Zr5Ga3, (101)-oriented film, about 7 Å thick, with silicon in place of the outermost gallium | r2SCAN meta-GGA | density of electronic states g(E) within roughly 0.2 eV on either side of the Fermi level: 0.998 states/eV per atom
VTi3C3N(11-20) (R3m, no. 160), 7.5 Å thick film | r2SCAN meta-GGA | average nearest-neighbor distance: 2.028 Å | z_max − z_min of the slab's atomic positions: 6.102 Å | shortest nearest-neighbor distance: 1.905 Å